RuAl (Pm-3m), free-standing 0.82 nm diameter [100] nanowire, 12 atoms per repeat, as Al6Ru6 by RPBE on rescaled r2SCAN geometries (remark: functionals differ widely on its moments) -> maximum magnetic moment per atomic site 0.42 μ_B, algebraically smallest magnetic moment on any atom (largest moment defined as positive) -0.13 μ_B, sum of local magnetic moments per 12-atom cell 0.96 μ_B